Simulation summary

When RuH(PF3)3 on Al/Ru-terminated RuAl(110) is calculated with rev-vdW-DF2 (remark: some starts fell apart, so it may be short-lived), the d(Ru_ads–Al_surf), shortest is 2.61 angstrom, the shortest bond between an Ru atom of the adsorbate and an Ru atom of the surface is 2.95 angstrom, the d(H_ads–Ru_surf), shortest is 1.78 angstrom, the maximum Ru-P bond length within the adsorbate is 2.21 angstrom, the maximum F-P bond length within the adsorbate is 1.61 angstrom and the d(Ru–H) in the adsorbate is 1.86 angstrom.